Experiment gives Te (hexagonal, P3121) a work function of 4.95 eV. trigonal tellurium(0001) surface in #152 (15.9-Å-thick slab) was studied in LAK, where its work function Φ equals 4.4 eV.
Ga2NP in P3m1 was studied in PBE, where its DOS within ~0.4 eV of EF equals 0.073 states/eV per atom.